Computed values

1. chd adsorbed on Ru(0001) precovered with 1.3 dmbd per nm², 1.59 nm² cell, chd: 1,3-cyclohexadiene, dmbd: 2,3-dimethylbutadiene: rev-vdW-DF2 (remark: this method missed its lab check on clean surfaces; the clean surface's cell may differ in width) coverage-induced change in adsorption energy from the clean surface (positive if weaker) 0.34 eV
2. N2H4 on Rh(111) at an initial Cp coverage of 1.3 nm⁻², slab cell with a surface area of 1.57 nm²: RPBE//rev-vdW-DF2 (remark: the same calculation in rev-vdW-DF2 missed its lab check on clean surfaces; the clean surface's cell may differ in width) coverage-induced change in adsorption energy from the clean surface (positive if weaker) 0.28 eV
3. Al(N(CH3)2)3 adsorbed on Al-terminated θ-CuAl2(001) precovered with 3.3 (Cp) per nm², slab cell with a surface area of 1.83 nm²: rev-vdW-DF2 (remark: this method missed its lab check on clean surfaces; it binds differently on the clean surface) coverage-induced change in adsorption energy from the clean surface (positive if weaker) 1.78 eV
4. Mo(C5H7O2)3 adsorbed on Zn-modified Mo(110) (14.3 Zn adatoms per nm²), 1.75 nm² cell, acac: acetylacetonate: optB88-vdW//rev-vdW-DF2 (remark: the same calculation in rev-vdW-DF2 missed its lab check on clean surfaces; it binds differently on the clean surface) coverage-induced change in adsorption energy from the clean surface (positive if weaker) 5.60 eV
5. CH3 coadsorbed with acac on Ir(111) (acac preadsorbed at 1.9 nm⁻²), 1.61 nm² cell, acac: acetylacetonate: RPBE//rev-vdW-DF2 (remark: the same calculation in rev-vdW-DF2 missed its lab check on clean surfaces; the clean surface's cell may differ in width) coverage-induced change in adsorption energy from the clean surface (positive if weaker) -0.04 eV
6. SiHCl2* on Co–Si-terminated CoSi(100) with 1.9 preadsorbed Cp groups per nm², slab cell with a surface area of 1.56 nm²: optB88-vdW//rev-vdW-DF2 (remark: the same calculation in rev-vdW-DF2 missed its lab check on clean surfaces; the clean surface's cell may differ in width) coverage-induced change in adsorption energy from the clean surface (positive if weaker) -0.16 eV
7. SiBr4 on Si-terminated Mo3Si(110) with 11.8 preadsorbed Si atoms per nm², slab cell with a surface area of 1.35 nm²: RPBE//rev-vdW-DF2 (remark: the same calculation in rev-vdW-DF2 missed its lab check on clean surfaces; it binds differently on the clean surface) coverage-induced change in adsorption energy from the clean surface (positive if weaker) -0.12 eV
8. Mo((CH3)3CN)2(N(CH3)2)2 adsorbed on Si-terminated tetragonal MoSi2(112) precovered with 3.6 I per nm², 1.65 nm² cell: r²SCAN+rVV10//rev-vdW-DF2 (remark: the same calculation in rev-vdW-DF2 missed its lab check on clean surfaces; it binds differently on the clean surface) coverage-induced change in adsorption energy from the clean surface (positive if weaker) 0.36 eV
9. RuCl2(CO)3 on Al-terminated RuAl(100) with 3.7 Cl atoms per nm² preadsorbed, slab cell with a surface area of 1.07 nm²: RPBE//rev-vdW-DF2 (remark: the same calculation in rev-vdW-DF2 missed its lab check on clean surfaces; an adsorbed state may be short-lived; it may split as it lands; the search may have missed a lower arrangement of the layer) coverage-induced change in adsorption energy from the clean surface (positive if weaker) 0.98 eV
10. SiH3Cl adsorbed on Si-terminated NbSi2(10-12) precovered with 6.5 Br per nm², 1.53 nm² cell: r²SCAN+rVV10//rev-vdW-DF2 (remark: the same calculation in rev-vdW-DF2 missed its lab check on clean surfaces; the surface itself rearranges; an adsorbed state may be short-lived; it binds differently on the clean surface) coverage-induced change in adsorption energy from the clean surface (positive if weaker) 0.73 eV
11. SiHCl3 at Ni-terminated Ni2Si(100) (δ phase, b < a < c axis convention) precovered by 5.7 CO per nm², slab cell with a surface area of 1.05 nm²: optB88-vdW//rev-vdW-DF2 (remark: the same calculation in rev-vdW-DF2 missed its lab check on clean surfaces; the layer rearranges into a higher form than its reference, and a lower one may exist; it may split as it lands; an adsorbed state may be short-lived) coverage-induced change in adsorption energy from the clean surface (positive if weaker) 0.82 eV
12. adsorbed AlClI2 on CoAl(110) (mixed Al/Co termination, Cl precoverage 6.6 nm⁻²), slab cell with a surface area of 0.91 nm²: optB88-vdW//rev-vdW-DF2 (remark: the same calculation in rev-vdW-DF2 missed its lab check on clean surfaces; the layer rearranges into a higher form than its reference, and a lower one may exist; an adsorbate has partly split; an adsorbed state may be short-lived) coverage-induced change in adsorption energy from the clean surface (positive if weaker) 2.31 eV